Within r2SCAN+rVV10, triethylaluminium adsorbed on bare Mo(110) (1.12 nm² cell) is found to have an adsorption energy of the intact molecule, negative when bound of -2.61 eV.